Task: estimate the HISS result for a neutral Ga-site vacancy in Ga2In5Sn4 (C2/m, no. 12) (33-atom supercell).
Answer: density of electronic states g(E) within roughly 0.4 eV on either side of the Fermi level 0.403 states/eV per atom

Q: What does HSE06 hybrid DFT give for Hf substituting for Nb (4-fold site) in Ba2Nb5O9 (P4/mmm) (20% Hf)?
A: The density of electronic states g(E) within roughly 0.4 eV on either side of the Fermi level is 0.149 states/eV per atom.

Task: estimate the r²SCAN+SOC result for Br2Cl2Mo (C2/m, no. 12).
Answer: density of electronic states g(E) within roughly 0.4 eV on either side of the Fermi level 0.330 states/eV per atom, largest atomic spin magnetic moment 0.845 μB and maximum on-site orbital magnetic moment (absolute value) 0.024 μB

Task: estimate the OFR2 result for cubic BaNbO3.
Answer: density of electronic states g(E) within roughly 0.4 eV on either side of the Fermi level 0.257 states/eV per atom

Task: estimate the HSE06 hybrid DFT result for Ta substituting for Sc in Sc2MoSi2 (P4/mbm) (1 in 12).
Answer: density of electronic states g(E) within roughly 0.4 eV on either side of the Fermi level 0.406 states/eV per atom

Task: estimate the SOGGA11 result for Au2CuMg3Y3 (P31m, no. 157).
Answer: density of electronic states g(E) within roughly 0.4 eV on either side of the Fermi level 0.798 states/eV per atom

Task: estimate the DFT (PBEsol) result for Al2AsIn4N3P2 (R3, no. 146).
Answer: density of electronic states g(E) within roughly 0.4 eV on either side of the Fermi level 0.303 states/eV per atom

Q: What does HSE12s give for YAuSi (P31m)?
A: The density of electronic states g(E) within roughly 0.4 eV on either side of the Fermi level is 0.141 states/eV per atom.